Y2AuZn2 (C2/m) was studied in r²SCAN, where its permittivity at 633 nm (ε1) equals -8.2 and its permittivity at 633 nm (ε2) equals 9.9. intermetallic MnPd₆Pt₂ (C2/m, monoclinic) was studied in r²SCAN, where its energy of formation equals -0.19 eV per atom. Na₂MnU₂(C₂O₄)₆·4H₂O (P-1, triclinic) was studied in r2SCAN+U, where its nearest neighbours (H–O) equals 0.97 Å, its nearest neighbours (C–O) equals 1.23 Å, its nearest neighbours (Mn–O) equals 2.16 Å, its nearest neighbours (Na–O) equals 2.32 Å and its nearest neighbours (U–O) equals 2.36 Å. Within r²SCAN, intermetallic Nb₃Fe (P2₁/m, monoclinic) is found to have an electrons per atom (filled shells, Nb 4d) of 4.2, a band centre from the Fermi level (filled shells, Nb 4d) of -2.23 eV, an electrons per atom (filled shells, Fe 3d) of 6.9 and a band centre from the Fermi level (filled shells, Fe 3d) of -2.29 eV.